When the (110) surface of Ni4Si [I4/m] (11.5 Å film) is calculated with DFT-HSE06, the calculated E$_{g}$ is 0.00 eV.

When tetragonal MgCu$_{2}$TiS$_{4}$ [I$\bar{4}$] is calculated with DFT-HSE06, the calculated E$_{g}$ is 2.10 eV.

We ran revPBE0 on monoclinic ScVAsPO$_{8}$ [Cm] and found that its calculated E$_{g}$ is 4.18 eV.

When trigonal Sr$_{3}$P$_{2}$ [P$\bar{3}$m1] is calculated with DFT-HSE06, the calculated E$_{g}$ is 1.18 eV.

We ran DFT-HSE06 on the (1 0 0) surface plane of tetragonal ZrPdAg [I4mm] (8.7 Å thick) and found that its calculated E$_{g}$ is 0.00 eV.

We ran DFT-HSE06 on Zr3Ti2Ag [P4/mmm] and found that its calculated E$_{g}$ is 0.00 eV.

When the (001) surface of YCu4P2 [P42/mnm] (7.5 Å film) is calculated with HISS, the calculated E$_{g}$ is 0.00 eV.

We ran DFT-HSE06 on the (1 1 0) surface plane of tetragonal FePt$_{4}$Zn [P4/mmm] (7.7 Å thick) and found that its calculated E$_{g}$ is 0.00 eV.

We ran r2SCAN+SOC on tetragonal Y$_{2}$Pt$_{2}$Bi [P4/mbm] and found that its calculated E$_{g}$ is 0.00 eV.

When the (0 1 0) surface plane of monoclinic CaBiO$_{2}$Cl [P2$_{1}$/m] (4.1 Å thick) is calculated with vdW-DF3-opt1, the calculated E$_{g}$ is 3.18 eV.

When the (010) surface of HfMnO4 [P2/c] (15.4 Å film) is calculated with HISS (remark: not the ground state), the calculated E$_{g}$ is 3.33 eV.

We ran DFT-PBEsol on orthorhombic Pd$_{3}$Cu$_{5}$ [Cmmm] and found that its calculated E$_{g}$ is 0.00 eV.

When the (1 0 0) surface plane of orthorhombic KSnH [Ama2] (7.0 Å thick) is calculated with DFT-r2SCAN, the calculated E$_{g}$ is 1.29 eV.

We ran DFT-HSE06 on the (001) surface of RbInPo [Cmcm] (8.3 Å film) and found that its calculated E$_{g}$ is 0.99 eV.

We ran PBE0-1/3 on monoclinic SnPb$_{3}$Se$_{4}$ [C2/m] and found that its calculated E$_{g}$ is 1.25 eV.

We ran PBE0-1/3 on CuAuBi2Te6 [Cm] and found that its calculated E$_{g}$ is 1.53 eV.

When a (110)-cut slab of Sc$_{2}$RuIr (thickness ≈ 9 Å, Ag substituted for the outermost Ir) is calculated with DFT-HSE06, the calculated E$_{g}$ is 0.00 eV.

We ran HLE16 on orthorhombic Na$_{2}$LiBiO$_{4}$ [Fmmm] and found that its calculated E$_{g}$ is 1.00 eV.

When orthorhombic Y$_{2}$GeSb [Cmcm] is calculated with DFT (LDA), the calculated E$_{g}$ is 0.00 eV.

We ran HSEsol on orthorhombic SrLaVO$_{4}$ [Cmcm] (remark: doubtful) and found that its calculated E$_{g}$ is 0.56 eV.

We ran DFT-HSE06 on the (1 0 1) surface plane of tetragonal WRu$_{5}$Al$_{4}$ [P4/mmm] (11.7 Å thick) and found that its calculated E$_{g}$ is 0.00 eV.

We ran DFT-HSE06 on the (1 1 0) surface plane of cubic Nb$_{2}$MoCo [Fm$\bar{3}$m] (8.8 Å thick) and found that its calculated E$_{g}$ is 0.00 eV.

We ran DFT-HSE06 on the (001) surface of NaSO2 [P2/c] (14.4 Å film) and found that its calculated E$_{g}$ is 0.00 eV.

When trigonal KCrS$_{2}$ [P$\bar{3}$m1] is calculated with HSEsol, the calculated E$_{g}$ is 2.29 eV.